Rb2Pb4O7 (P-1), (01-1) surface, ending in 2 Rb over O, from the bulk band edges
functional: r2SCAN
VBM depth below vacuum: 3.81 eV